C₅H₄O₄ in Cmcm; r²SCAN+rVV10; average C Bader charge: 0.61 e; average H Bader charge: 0.13 e; average O Bader charge: -0.89 e
BaHf(AsO₄)₂ in P3̄; r2SCAN; average Ba Bader charge: 1.70 e; average Hf Bader charge: 2.82 e; average As Bader charge: 2.86 e; average O Bader charge: -1.28 e
Ba₂NF in R3̄m; r2SCAN; average Ba Bader charge: 1.38 e; average N Bader charge: -1.86 e; average F Bader charge: -0.90 e
Ba2IrO4 in I4/mmm; r2SCAN; average Ba Bader charge: 1.55 e; average Ir Bader charge: 1.73 e; average O Bader charge: -1.21 e
RhIn₃ in Cmcm; r2SCAN; average Rh Bader charge: -0.95 e; average In Bader charge: 0.32 e
LiHgPS₄ in I4̄; r2SCAN; average Li Bader charge: 0.89 e; average Hg Bader charge: 0.64 e; average P Bader charge: 1.61 e; average S Bader charge: -0.78 e
TiZnAl in Imma; r2SCAN; average Ti Bader charge: 1.03 e; average Zn Bader charge: -1.33 e; average Al Bader charge: 0.29 e
U₄PdGa₁₂ in Im3̄m; r2SCAN; average U Bader charge: 1.26 e; average Pd Bader charge: -0.79 e; average Ga Bader charge: -0.36 e